the elementary step *ZnCl + *H → *Zn + *HCl over Ni(111) was studied in harmonic transition-state theory on RPBE//rev-vdW-DF2 (remark: no saddle was found on the path), where its log10 of the forward rate constant in s⁻¹ (200 °C, per site at unit coverages) equals -3.3, its log10 of the forward rate constant in s⁻¹ (300 °C, per site at unit coverages) equals -0.1, its log10 of the forward rate constant in s⁻¹ (400 °C, per site at unit coverages) equals 2.2 and its log10 of the backward rate constant in s⁻¹ (300 °C, per site at unit coverages) equals 13.1.
Within harmonic transition-state theory on rev-vdW-DF2, the reaction AlBrCl2* → AlBrCl* + Cl* on Al-terminated γ-TiAl(110) (remark: this method missed its lab check on barriers) is found to have a log10 of the forward rate constant in s⁻¹ (200 °C) of 10.8, a log10 of the forward rate constant in s⁻¹ (300 °C) of 11.1, a log10 of the forward rate constant in s⁻¹ (400 °C) of 11.4, a log10 of the backward rate constant in s⁻¹ (300 °C, per site at unit coverages) of 11.7 and a log10 of the reaction probability per collision from the gas (300 °C) of 0.0.